First-principles data

oxygen vacancy with incorporated hydrogen near the interface of amorphous SiO2 on amorphous InGaZnO4, model 2, 1.7 Å into the amorphous SiO2 from interface 1 / DFT (r2SCAN) (remark: one site in one model; includes a wider rearrangement of the stack; the passivant doesn't stay bonded at the defect; binding against interstitial H probably comes from the glass's unlike sites, not an attraction; an unsure charge correction; its depth differs with its charge; not checked against measurements) / H binding energy relative to interstitial H 5.0 Å into a-SiO2, positive if bound, EF at midgap of a-InGaZnO4 1.48 eV